Simulation summary

Within rev-vdW-DF2, WNbSe2Te2 (P-6m2, hexagonal) is found to have a bulk modulus of 44 GPa.

Within GGA-PBEsol, TiCuAl3 (P3m1) is found to have a bulk modulus of 101 GPa.

InAl2Ni (P2/m, monoclinic) was studied in PET-OMat-S (machine-learned potential), where its bulk modulus equals 87 GPa.

Experimentally, GaN (P63mc) has a bulk modulus of 204 GPa (300 K). Within r²SCAN+D4, zinc-blende GaN is found to have a bulk modulus of 198 GPa.

ordered W0.5Mo0.5Si2 (P21/m, monoclinic) was studied in PET-OMAD-S (machine-learned potential), where its bulk modulus equals 209 GPa.

Within MACE-MPA-0 (machine-learned potential), Lu2GeSiO7 (Cm, monoclinic) is found to have a bulk modulus of 148 GPa.

Within GGA-PBEsol, HfMoN2 (P-6m2) is found to have a bulk modulus of 314 GPa.

Rb2BiAsO6 (Fm-3m) was studied in MACE-MPA-0 (machine-learned potential), where its bulk modulus equals 60 GPa.